First-principles data

| Compound | Symmetry | System | Theory | Highest zone-centre vibration of the computed cell [cm⁻¹] |
|---|---|---|---|---|
| K2 O6 Ti1 Zr1 | Cm, no. 8 | (1,1) superlattice | PBEsol | 929.0 |